DFT results

formula & theory & remark & result \\
\hline
VS$_2$/monolayer α-In$_2$Se$_3$ (octahedral In down) & r²SCAN+rVV10 & - & unrelaxed W$_{sep}$ 0.269 J m⁻²; interlayer distance 3.286 Å; WF of the contact 5.681 eV; vacuum level change (sheet-covered minus bare surface) -1.449 eV \\
monolayer MoSe2 on IrTe2 & r²SCAN+rVV10 with HSE06 band edges & this method failed a lab check: a barrier's change between two contacts, against spectra & E$_c$ − E$_F$ at the interface 0.973 eV; E$_F$ − E$_v$ at the interface 0.832 eV \\
TiSe (10-10)/BAs (100) interface & r²SCAN+rVV10 & - & shortest interatomic distance across the interface 2.14 Å; interfacial dipole -1.46 eV \\
film of TiNi$_2$Ga on diamond (111) & r²SCAN with HSE06 band edges & this method failed its lab check & E$_c$ − E$_F$ at the interface 4.14 eV; E$_F$ − E$_v$ at the interface 1.15 eV \\
GaAs$_{0.4375}$P$_{0.5625}$/Ge heterojunction, pseudomorphic on Ge(110) & HSE06 + spin-orbit coupling & - & band offset VBM(GaAs$_{0.4375}$P$_{0.5625}$) − VBM(Ge) -0.752 eV; calculated band gap E$_g$ of GaAs$_{0.4375}$P$_{0.5625}$ 1.670 eV; calculated band gap E$_g$ of Ge 0.716 eV \\
ZnTe (110) deposited on Cu$_2$ZnGeSe$_4$ (101) & r²SCAN+rVV10 with HSE06 band edges & - & band offset VBM(ZnTe) − VBM(Cu$_2$ZnGeSe$_4$) 0.04 eV; band offset CBM(ZnTe) − CBM(Cu$_2$ZnGeSe$_4$) 1.28 eV \\
Lu (10-10)/AlInP$_2$ (100) [zincblende (110)] interface & r²SCAN+rVV10 & - & shortest interatomic distance across the interface 2.64 Å; interfacial dipole -0.84 eV \\
CoW electrode on a-Al$_2$O$_3$ & r2SCAN & a learned potential made the glass; this method failed a lab check: effective work function on HfO₂ & EWF 4.165 eV \\
I4/mmm MoSi2(001) on Amm2 BaTiO3(100) & r²SCAN+rVV10 & - & shortest interatomic distance across the interface 1.69 Å; interfacial dipole 0.47 eV \\
Zn$_{0.9375}$Mg$_{0.0625}$S$_{0.6875}$Te$_{0.3125}$/Ge heterojunction, pseudomorphic on Ge(110) & HSE06 + spin-orbit coupling & this method failed a lab check: barrier for electrons & band offset CBM(Ge) − CBM(Zn$_{0.9375}$Mg$_{0.0625}$S$_{0.6875}$Te$_{0.3125}$) -0.105 eV \\
film of ZrAl$_3$ on GaN (000-1) & r²SCAN with HSE06 band edges & this method failed its lab check & E$_c$ − E$_F$ at the interface 0.40 eV; E$_F$ − E$_v$ at the interface 2.76 eV \\
BaZrN$_2$ (001)/Ba$_2$In$_2$O$_5$ (100) interface & r²SCAN+rVV10 & - & shortest interatomic distance across the interface 2.08 Å; interfacial dipole -1.29 eV \\
Bi$_2$In$_4$S$_9$ (001)/LaTaO$_4$ (001) interface & r²SCAN+rVV10 & - & work of separation 0.71 J m⁻²; shortest interatomic distance across the interface 2.16 Å; interfacial dipole 1.31 eV \\
FeS$_2$ (100)/SrTiO$_3$ (100) interface & r²SCAN+rVV10 & - & work of separation 0.90 J m⁻²; shortest interatomic distance across the interface 2.60 Å; interfacial dipole -0.60 eV \\
crystalline Zr3NbC4 on amorphous HfO2 & r²SCAN with HSE06 band edges & a learned potential made the glass; doubtful & E$_F$ − E$_v$ at the interface 3.79 eV \\
trigonal GeO$_2$ (10-10)/WC (11-20) interface & r²SCAN+rVV10 & this method missed its lab check & bulk static ε$_{zz}$ of the film material (z along the film normal) 6.02; bulk ε$_∞$ of the film material along the surface normal 2.99 \\
Cu$_3$Ge (001)/Ga$_2$Te$_5$ (101) interface & r²SCAN+rVV10 & this method failed a lab check: work of separation & work of separation 1.07 J m⁻² \\
InAs$_{0.75}$Sb$_{0.25}$/GaSb heterojunction, pseudomorphic on GaSb(001) & HSE06 + spin-orbit coupling & - & band offset CBM(GaSb) − CBM(InAs$_{0.75}$Sb$_{0.25}$) 0.826 eV; band offset VBM(InAs$_{0.75}$Sb$_{0.25}$) − VBM(GaSb) -0.295 eV; calculated band gap E$_g$ of InAs$_{0.75}$Sb$_{0.25}$ 0.059 eV; calculated band gap E$_g$ of GaSb 0.589 eV \\
P6/mmm HfB2(0001) on P-1 Mg2V2O7(001) & r²SCAN+rVV10 & - & shortest interatomic distance across the interface 2.11 Å; interfacial dipole 0.50 eV \\
largely disordered BeHf electrode on a-Al$_2$O$_3$, with 2 interfacial O atoms per nm² & r2SCAN & a learned potential made the glass & work function of the metal surface exposed by separating the interface 3.750 eV; rigid work of separation 3.640 J m⁻² \\
monolayer GeS on ZrSiTe & r²SCAN+rVV10 with HSE06 band edges & this method failed a lab check: a barrier's change between two contacts, against spectra & E$_c$ − E$_F$ at the interface 1.72 eV; E$_F$ − E$_v$ at the interface 0.679 eV \\
film of YIn$_3$ on SiGe (110) & r²SCAN with HSE06 band edges & this method failed its lab check & E$_c$ − E$_F$ at the interface 0.64 eV; E$_F$ − E$_v$ at the interface 0.39 eV \\
TaNiTe$_5$ (2L) & r²SCAN+rVV10 & this method failed a lab check: work of separation & work of separation 0.35 J m⁻² \\
La$_2$Hf$_2$O$_7$ (110)/body-centered cubic W (110) interface & r²SCAN+rVV10 & an idealized interface; this method failed its lab check & clamped-ion inverse interface capacitance 4.4 m²/F; excess equivalent oxide thickness Δt$_{eq}$ at fixed ionic positions 1.5 Å \\